{"formula": "cubic Mn₃As₂ (manganese arsenide)", "sg": "F4̄3m, No. 216", "case": "double counting: fixed, kelvin: 600", "xc": "PBEsol+DMFT at 600 K with a fixed double counting", "spectral weight on magnetic ions normalised to the total at the poorer edge of the DMFT energy gap, assigned 0 if there is no gap or a broad band sets it [%]": 0.0, "mean long-time local moment on manganese in dynamical mean-field theory [μ_B]": 3.8}
{"formula": "rhombohedral MnRuO₃ (manganese ruthenium oxide)", "sg": "R3̄, No. 148", "case": "double counting: fixed, kelvin: 600", "xc": "PBEsol+DMFT at 600 K with a fixed double counting", "spectral weight on magnetic ions normalised to the total at the poorer edge of the DMFT energy gap, assigned 0 if there is no gap or a broad band sets it [%]": 0.0}
{"formula": "double perovskite Pr₂CoRuO₆", "case": "double counting: fixed, kelvin: 600", "xc": "PBEsol+DMFT at 600 K with a fixed double counting", "remark": "4f levels left out", "spectral weight on magnetic ions normalised to the total at the poorer edge of the DMFT energy gap, assigned 0 if there is no gap or a broad band sets it [%]": 56}
{"formula": "cubic SrRhO₃ (strontium rhodium oxide)", "sg": "Pm3̄m, No. 221", "case": "double counting: following, kelvin: 600", "xc": "PBEsol+DMFT at 600 K", "spectral weight on magnetic ions normalised to the total at the poorer edge of the DMFT energy gap, assigned 0 if there is no gap or a broad band sets it [%]": 0.0}